Computed values

## Sb2GaP2As [Imm2], on the lattice of In2GaP2As
PBE results
DOS near E_F (about ±0.2 eV): 0.484 states/eV per atom

## SnMgO₂ [P4mm, No. 99]
PBE+D3(BJ) results
formation enthalpy: -1.78 eV per atom

## Ta₃SiC₄ [P4̄3m, No. 215], +2.25% shear deformation between [001] and [110]
PBE results
DOS near E_F (about ±0.2 eV): 0.541 states/eV per atom
E(ε) − E(0): 1.849 meV/atom
σ_shear: 1.991 GPa

## ScAgC2 [P4/nmm], at 6 GPa
PBE results
volume per atom: 12.4 Å³/atom